Computed values

formula & symmetry & case & functional & computed electronic band gap [eV] \\
\hline
PbCd5Se6 & P3m1 & -1.2% biaxial strain in the (0001) plane & DFT-PBE & 0.7 \\